Simulation summary

CuMg2InSe4 (Cm)
functional: HSE06 + SOC
undoped electrical conductivity over relaxation time at 600 K: 0.00028 ×10¹⁸ per Ω m s
undoped electrical conductivity over relaxation time at 900 K: 0.014 ×10¹⁸ per Ω m s

Bi$_{3}$ScO$_{7}$ (C222$_{1}$, #20)
functional: HSE06 + SOC
intrinsic a-axis conductivity per unit relaxation time (σ$_{a}$/τ) at T = 300 K: 0.50 ×10¹⁸ per Ω m s
intrinsic a-axis conductivity per unit relaxation time (σ$_{a}$/τ) at T = 600 K: 4.3 ×10¹⁸ per Ω m s
intrinsic a-axis conductivity per unit relaxation time (σ$_{a}$/τ) at T = 900 K: 11 ×10¹⁸ per Ω m s
intrinsic electrical conductivity in the b direction divided by the relaxation time at 300 K: 0.20 ×10¹⁸ per Ω m s
intrinsic electrical conductivity in the b direction divided by the relaxation time at 600 K: 1.5 ×10¹⁸ per Ω m s
intrinsic electrical conductivity in the b direction divided by the relaxation time at 900 K: 3.3 ×10¹⁸ per Ω m s

ordered CuIn$_{0.5}$Al$_{0.5}$Se$_{1.5}$S$_{0.5}$ (P1, #1)
functional: r2SCAN + SOC
remark: The undoped crystal's own electrons and holes change the coefficient by 10 μV/K or more up to 10¹⁹ per cm³ at 900 K, and the second set's often at heavier doping and lower temperature too. Those values hang on the gap, and on giving electrons and holes the same relaxation time. r2SCAN usually makes a gap too narrow. HSE06 gives these bands a gap of 1.55 eV
undoped electrical conductivity over relaxation time along the best-conducting direction at 600 K: 0.0029 ×10¹⁸ per Ω m s
undoped electrical conductivity over relaxation time along the best-conducting direction at 900 K: 0.072 ×10¹⁸ per Ω m s
undoped electrical conductivity over relaxation time along the second principal axis at 600 K: 0.0027 ×10¹⁸ per Ω m s
undoped electrical conductivity over relaxation time along the second principal axis at 900 K: 0.069 ×10¹⁸ per Ω m s
undoped electrical conductivity over relaxation time along the third principal axis at 600 K: 0.0024 ×10¹⁸ per Ω m s
undoped electrical conductivity over relaxation time along the third principal axis at 900 K: 0.062 ×10¹⁸ per Ω m s

Ag2Ti4O9 (C2/m)
functional: r2SCAN + SOC
undoped electrical conductivity over relaxation time along the best-conducting direction at 900 K: 0.00014 ×10¹⁸ per Ω m s
undoped electrical conductivity over relaxation time along the second principal axis at 900 K: 6.9e-06 ×10¹⁸ per Ω m s
undoped electrical conductivity over relaxation time along the third principal axis at 900 K: 5e-07 ×10¹⁸ per Ω m s